Computed values

compound & case & method & remark & isotropic ²⁷Al hyperfine coupling a [MHz] & axial ²⁷Al hyperfine coupling b (A∥ = a + 2b) [MHz] \\
\hline
sapphire (Al2O3) & Na(Al) defect, charge +1, spin 3/2, about C3 symmetry, nucleus: Al with 6 O at 1.81 to 2.03 Å, 1.88 Å from the atom with the most spin, mean of 3 alike & hybrid DFT (HSE06) & the ground state is unsure; the isotropic part lacks core polarization & -9.23 & 0.36 \\
Al1 N1 & Be(Al)-Hf(Al) complex, charge -1, spin 1/2, about C1 symmetry, nucleus: Al with 4 N at 1.87 to 1.92 Å, 2.97 Å from the atom with the most spin & r2SCAN on HSE06 geometries & the isotropic part lacks core polarization & 4.30 & 6.13 \\